Calculated properties

Compound, Space group, System, Theory, Remark, Result
B4AsP3, P-43m, -, DFT-PBEsol, -, heat of formation -0.32 eV atom⁻¹
LaGa, C2/c, -, hybrid DFT (HSE06), -, "near-Fermi-level density of states (DOS, window half-width ≈ 0.4 eV) 0.706 states/eV per atom"
orthorhombic Ni5Ru (010) surface, "Pmmn, No. 59", 7.5 Å film, hybrid DFT (HSE06), -, "near-Fermi-level density of states (DOS, window half-width ≈ 0.2 eV) 0.175 states/eV per atom; spin polarization near the Fermi level -16.51 %; maximum local spin moment 1.659 μ_B"
monoclinic Pd2BaS4, "P2_1/m, No. 11", -, hybrid DFT (HSE06), -, calculated widest band gap in the vicinity of the Fermi level 1.847 eV; calculated occupied-unoccupied gap 1.847 eV
rhombohedral Al4NiRh2Ir (10-10) surface, "R-3m, No. 166", 3.6 Å film, r²SCAN+rVV10, -, workfunction 4.54 eV
orthorhombic Ti6ZrHfGe4, "Amm2, No. 38", -, rev-vdW-DF2, doubtful: it includes the strain energy of another functional's geometry, mixing energy relative to ZrTi3Ge2 and HfTi3Ge2 in the I4mm structure 0.230 meV/atom
Cs2TlTiCl6, R-3, "neutral Cl vacancy, 30-atom cell", TASK, -, total magnetic moment per cell 4 μ_B; maximum local spin moment 1.404 μ_B
AgHg2AlTe4, I-42m, -, BLYP, -, polycrystalline shear modulus in the Voigt-Reuss-Hill approximation 13.52 GPa; VRH Young's modulus 35.23 GPa; stiffness matrix element C11 41.58 GPa; stiffness matrix element C12 23.74 GPa; stiffness matrix element C13 24.30 GPa
Hf8C3N4, C2/m, "Ge substituting for C (site 1 of 2), 1 in 6", r²SCAN+SOC, -, "near-Fermi-level density of states (DOS, window half-width ≈ 0.4 eV) 0.245 states/eV per atom"
Y2IrPd3Ga4, P-4m2, "Zn substituting for Ga (site 2 of 3), 1 in 12", DFT (r2SCAN), -, ΔE_sub 0.34 eV
Ca2Cu2AsSb, P-6m2, "neutral As vacancy, 24-atom cell", DFT (r2SCAN), -, "near-Fermi-level density of states (DOS, window half-width ≈ 0.4 eV) 0.181 states/eV per atom"
trigonal Al2VTi3N2 (11-20) surface, "P3m1, No. 156", 5.9 Å film, hybrid DFT (HSE06), -, calculated band gap Eg 0.00 eV
tetragonal IrV8 (100) surface, "I4/mmm, No. 139", 17.8 Å film, DFT-PBEsol, -, "near-Fermi-level density of states (DOS, window half-width ≈ 0.2 eV) 1.129 states/eV per atom"
Rh4Pt, I4/m, "(100) surface, 9.0 Å film", DFT (r2SCAN), -, surface energy 2.58 J/m2
tetragonal Ga2GeSe (110) surface, "I-42d, No. 122", 8.1 Å film, DFT-PBEsol, -, ionization potential (IP) 4.80 eV
monoclinic VZn2O4 (100) surface, "C2/m, No. 12", 5.1 Å film, DFT (r2SCAN), -, net spin moment 0.14 μB/atom